Q: What does PET-OMat-S (machine-learned potential) give for tetragonal IrNi5Co2 (space group I4/mmm) (remark: doubtful: the cell and its end members may not have kept one structure)?
A: The ΔH_mix relative to CoIr3 (Pm-3m) and CoNi3 (Pm-3m) is 6.536 meV/atom.

Q: What does r²SCAN give for tetragonal Ir2NiCo (space group P4/mmm) (remark: doubtful: the cell and its end members may not have kept one structure)?
A: The ΔH_mix relative to CoIr3 (Pm-3m) and CoNi3 (Pm-3m) is -39.56 meV/atom.